We ran hybrid DFT (HSE06) on BiMoBO6 (P21) and found that its theoretical direct gap E_g^dir is 4.75 eV.
We ran DFT (r2SCAN) on CoNpGe (No. 62) and found that its theoretical E_gap is 0.00 eV.
We ran DFT (r2SCAN) on Pd2Si (P-62m) and found that its heat of formation is -0.68 eV per atom. Experiment gives it a formation enthalpy of -240 kJ/mol (298 K).
We ran DFT (r2SCAN) on Th2Na3RbF12 (No. 143) and found that its density is 5.22 g/cm3 and its E_coh is 5.30 eV per atom.
We ran hybrid DFT (HSE06) on Tl3LiF6 (No. 225) and found that its volume per atom is 15.9 Å3/atom.
We ran r2SCAN+rVV10 on lead dibromide (No. 136) and found that its Pb-s weight at the VB edge is 22 %.
When CuRbO (No. 141) is calculated with DFT (r2SCAN), the density is 3.83 g/cm3 and the E_coh is 3.47 eV per atom.
When NiBaS2 (No. 24) is calculated with hybrid DFT (HSE06), the maximum atomic magnetic moment μ_max is 1.52 Bohr magnetons and the μ_0M_s is 0.00 T.
When VHF4 (No. 12) is calculated with DFT (r2SCAN), the total magnetic moment per atom is 0.00 μB per atom.
When BaMgSn (P4/nmm) is calculated with DFT (r2SCAN), the volume per atom is 33.2 Å3/atom.
When Ir3PbBi2 (P6/mmm) is calculated with DFT (r2SCAN), the bulk modulus K is 129 GPa.
When InSr3As3 (No. 62) is calculated with r2SCAN+rVV10, the density is 4.89 g/cm3, the energy relative to competing phases is -27 meV per atom and the E_coh is 3.74 eV per atom.
We ran r2SCAN+rVV10 on Mg(SO3F)2·2H2O (No. 2) and found that its volume per atom is 10.7 Å3/atom.
We ran hybrid DFT (HSE06) on Tl7Cs2F9 (No. 146) and found that its theoretical direct gap E_g^dir is 4.13 eV.
When FeCa2P2 (No. 72) is calculated with DFT (PBE), the density is 3.09 g/cm3, the energy relative to competing phases is 126 meV per atom, the E_coh is 4.02 eV per atom and the electronic density of states at the Fermi level N(E_F) is 0.26 per eV per atom.
We ran DFT (r2SCAN) on Sn2PdNa2 (No. 88) and found that its volume per atom is 22.6 Å3/atom.
We ran r2SCAN+rVV10 on Cs4Au2CNCl (No. 160) and found that its modulus of elasticity in shear is 8 GPa and its Young's modulus is 20 GPa.
We ran r2SCAN+U on HfCoBr5F (No. 4) and found that its maximum atomic magnetic moment μ_max is 2.59 Bohr magnetons, its μ_0M_s is 0.00 T and its lowest energy among non-FM spin configurations, referenced to FM is -1 meV per magnetic atom.
When NiFeP (No. 62) is calculated with DFT (r2SCAN), the maximum atomic magnetic moment μ_max is 0.93 Bohr magnetons, the μ_0M_s is 0.37 T, the abs(P(E_F)) is 58 % and the lowest energy among non-FM spin configurations, referenced to FM is 12 meV per magnetic atom.
We ran DFT (r2SCAN) on Na2Pd3Pb4 (P6/mmm) and found that its heat of formation is -0.25 eV per atom.
We ran DFT (r2SCAN) on AlNaCs2P2 (No. 72) and found that its theoretical E_gap is 1.85 eV.
When PaYBr8 (No. 82) is calculated with hybrid DFT (HSE06), the theoretical direct gap E_g^dir is 2.19 eV.
When CsFeO2 (P212121) is calculated with r2SCAN+U, the density is 4.91 g/cm3 and the energy relative to competing phases is -110 meV per atom.
We ran DFT (r2SCAN) on LuLiCs2F6 (No. 225) and found that its volume per atom is 16.8 Å3/atom.